DFT results

H interstitial in low-density amorphous InGaZnO4 (4.75 g/cm³), S8 (168-atom structural model) | r²SCAN (remark: a learned potential made the glass; not checked against measurements; the RPA puts such levels lower in energy) | transition level below conduction band (+1/-1, between each charge's most stable site, counting only the hydride at -1) -0.89 eV | transition level below conduction band (+1/-1, between each charge's most stable site) -0.70 eV